Computed values

Crystal & Symmetry & System & Functional & Result \\
\hline
monoclinic strontium copper tantalum sulfide SrCuTaS$_{4}$ & #11 & electrons in the conduction band & r²SCAN+SOC & Seebeck coefficient at 300 K (doping 1e+18 per cm³) -693 μV/K; Seebeck coefficient at 300 K (doping 1e+19 per cm³) -495 μV/K; Seebeck coefficient at 300 K (doping 1e+20 per cm³) -301 μV/K; Seebeck coefficient at 300 K (doping 1e+21 per cm³) -124 μV/K \\
Zr6FeAl2 & P-62m & Fe 2p core level, reference: LaFePO, in space group 129 & r2SCAN meta-GGA & binding energy from the Fermi level 706.86 eV; binding energy shift 0.06 eV; initial state part of the shift 0.03 eV; screening part of the shift 0.03 eV \\